pristine TiN(100), N atom (bonded to H and 2 C, and to Ti of the surface) of intact adsorbed HNEtMe, areal coverage of 0.86 per square nanometer by r²SCAN ΔSCF on r²SCAN+rVV10 geometries (remark: its lab check passed, but had no case like this) => initial-state term of ΔE_B(N 1s) relative to the substrate line 1.93 eV
Si3N4 on the polar planes of GaN, N atom (bonded to 2 Si at 1.63 to 1.65 Å with an angle of 118°; 2.8 Å from the defect's centre; 3.5 Å into the amorphous Si3N4 from the interface at the Ga face (0001) of GaN) at an N vacancy (charge 0; spin moment 1 μB; 5.1 Å into the amorphous Si3N4 from the interface at the Ga face (0001) of GaN) in a stack by PBEsol ΔSCF on HSE06 geometries (remark: atoms' shifts narrowly missed their lab check; one small model of the interface; includes a wider rearrangement of the stack; atoms move off their sites; a lower structure may be missing) => initial-state part of the defect-induced N 1s BE shift (same atom, with vs. without the defect) -1.51 eV, screening part of the defect-induced N 1s core-level shift (same atom, with vs. without the defect) -0.41 eV